Computed values

Within r2SCAN meta-GGA, Mg3BeAl8O16 (P6_3mc, No. 186) is found to have a gap slope with pressure of 49.0 meV/GPa, a calculated gap slope with log volume of -10.0 eV, a calculated least direct gap slope with log volume of -10.0 eV and a hydrostatic bulk modulus of 204 GPa. K2NiP2 (Cmcm, No. 63) was studied in r2SCAN meta-GGA, where its gap slope with pressure equals -56.4 meV/GPa, its calculated gap slope with log volume equals 1.51 eV, its calculated least direct gap slope with log volume equals 0.50 eV and its hydrostatic bulk modulus equals 26.7 GPa. BaPr2PdO5 (P4/mbm) was studied in r2SCAN meta-GGA (remark: 4f levels left out), where its gap slope with pressure equals 23.3 meV/GPa, its calculated gap slope with log volume equals -3.05 eV, its calculated least direct gap slope with log volume equals -2.67 eV and its hydrostatic bulk modulus equals 131 GPa. Within r2SCAN meta-GGA, LaRhO3 (Cmcm, No. 63) is found to have a gap slope with pressure of 4.2 meV/GPa, a calculated gap slope with log volume of -0.81 eV, a calculated least direct gap slope with log volume of -0.84 eV and a hydrostatic bulk modulus of 191 GPa. Within r2SCAN meta-GGA, LiGeBS4 (I-4, No. 82) is found to have a gap slope with pressure of 8.2 meV/GPa, a calculated gap slope with log volume of -0.38 eV, a calculated least direct gap slope with log volume of -2.51 eV and a hydrostatic bulk modulus of 46.3 GPa. filled skutterudite ThFe4P12 was studied in r2SCAN meta-GGA, where its gap slope with pressure equals -8.4 meV/GPa, its calculated gap slope with log volume equals 1.44 eV, its calculated least direct gap slope with log volume equals 1.44 eV and its hydrostatic bulk modulus equals 171 GPa. Within r2SCAN+rVV10, Nb3TeI7 (P3m1, No. 156) is found to have a gap slope with pressure of -11.4 meV/GPa, a calculated gap slope with log volume of 0.28 eV, a calculated least direct gap slope with log volume of 0.28 eV and a hydrostatic bulk modulus of 24.3 GPa. ZnSbF5 (Cc, No. 9) was studied in r2SCAN meta-GGA, where its gap slope with pressure equals 62.9 meV/GPa, its calculated gap slope with log volume equals -1.03 eV, its calculated least direct gap slope with log volume equals -0.36 eV and its hydrostatic bulk modulus equals 16.4 GPa. C24H20FeN10O2 (P-1, No. 2) was studied in r2SCAN+rVV10, where its gap slope with pressure equals -44.1 meV/GPa, its calculated gap slope with log volume equals 0.54 eV, its calculated least direct gap slope with log volume equals 0.54 eV, its log moment slope with log volume equals -0.05 and its hydrostatic bulk modulus equals 12.3 GPa. Within r2SCAN+rVV10, C5H4O2N2 (P2_1, No. 4) is found to have a gap slope with pressure of -23.5 meV/GPa, a calculated gap slope with log volume of 0.35 eV, a calculated least direct gap slope with log volume of 0.47 eV and a hydrostatic bulk modulus of 15.0 GPa. Within r2SCAN meta-GGA, MgPtIrO6 (P-31c, No. 163) is found to have a gap slope with pressure of -11.4 meV/GPa, a calculated gap slope with log volume of 1.40 eV, a calculated least direct gap slope with log volume of 1.33 eV, a log moment slope with log volume of 0.41 and a hydrostatic bulk modulus of 123 GPa. Within r2SCAN+rVV10, BaAg2SiTe2Se2 (C2, No. 5) is found to have a gap slope with pressure of -43.7 meV/GPa, a calculated gap slope with log volume of 1.29 eV, a calculated least direct gap slope with log volume of 1.29 eV and a hydrostatic bulk modulus of 29.4 GPa. Sr3BiMn2Ti2O12 (C2/m) was studied in r2SCAN+U, where its gap slope with pressure equals 1.6 meV/GPa, its calculated gap slope with log volume equals -0.30 eV, its calculated least direct gap slope with log volume equals -0.52 eV, its log moment slope with log volume equals 0.41 and its hydrostatic bulk modulus equals 182 GPa. Within r2SCAN+rVV10, NiV2Se4 (P-3m1, No. 164) is found to have a gap slope with pressure of -33.4 meV/GPa, a calculated gap slope with log volume of 1.53 eV, a calculated least direct gap slope with log volume of 1.33 eV, a log moment slope with log volume of 0.45 and a hydrostatic bulk modulus of 45.7 GPa. Within r2SCAN+rVV10, MgGa2Se2S2 (R-3m, No. 166) is found to have a gap slope with pressure of 69.9 meV/GPa, a calculated gap slope with log volume of -2.47 eV, a calculated least direct gap slope with log volume of -2.47 eV and a hydrostatic bulk modulus of 35.4 GPa. Cs2B12Br12 (R-3, No. 148) was studied in r2SCAN+rVV10, where its gap slope with pressure equals -63.6 meV/GPa, its calculated gap slope with log volume equals 0.64 eV, its calculated least direct gap slope with log volume equals 0.50 eV and its hydrostatic bulk modulus equals 10.1 GPa.